Calculated properties

When the (101) facet of TlCu2S2 (I4/mmm) (10.7 Å thick film) is calculated with WC, the density of states within about 0.2 eV of the Fermi level is 0.513 states/eV per atom.
We ran DFT-PBEsol on the (100) facet of CoFeB2 (Pmn21) (9.0 Å thick film) and found that its density of states within about 0.2 eV of the Fermi level is 0.593 states/eV per atom, its spin polarisation near the Fermi level is -55.46 % and its largest spin moment on one atom is 1.936 μB.
We ran DFT-r2SCAN on the (11-20) surface of TaPbSe2 (P-6m2) (3.5 Å film) (remark: doubtful) and found that its density of states within about 0.2 eV of the Fermi level is 0.432 states/eV per atom.
We ran DFT-r2SCAN on Ba2N (dibarium nitride) (R-3m) and found that its density of states within about 0.2 eV of the Fermi level is 0.552 states/eV per atom and its mean Fermi velocity is 3.021 10⁵ m/s.
When a slab cut parallel to the (001) plane of AlPt (thickness ≈ 7 Å, Ge substituted for the outermost Al) is calculated with DFT (LDA), the density of states within about 0.2 eV of the Fermi level is 0.383 states/eV per atom.
When Cd4RbAs3 (R-3m) is calculated with DFT-r2SCAN (remark: doubtful), the density of states within about 0.2 eV of the Fermi level is 0.020 states/eV per atom.
When the (10-10) surface of TaN (P63/mmc) (5.0 Å film) is calculated with DFT-PBEsol, the density of states within about 0.2 eV of the Fermi level is 0.593 states/eV per atom.
We ran BLYP on the (100) facet of Ti2Hf (C2/m) (9.7 Å thick film) and found that its density of states within about 0.2 eV of the Fermi level is 1.442 states/eV per atom.
When the (100) facet of RhGe (rhodium germanide) (Pnma) (5.7 Å thick film) is calculated with DFT-PBEsol (remark: doubtful), the density of states within about 0.2 eV of the Fermi level is 0.678 states/eV per atom.
We ran PW91 on the (100) facet of β-tin-type indium(III) antimonide (I-4m2) (5.8 Å thick film) and found that its density of states within about 0.2 eV of the Fermi level is 0.415 states/eV per atom.
We ran DFT-r2SCAN on the (001) facet of rock-salt lutetium bismuthide (Fm-3m) (15.3 Å thick film) and found that its density of states within about 0.2 eV of the Fermi level is 0.105 states/eV per atom.
We ran DFT-PBEsol on the (001) facet of Cd2Au3 (C2/m) (14.2 Å thick film) and found that its density of states within about 0.2 eV of the Fermi level is 0.258 states/eV per atom.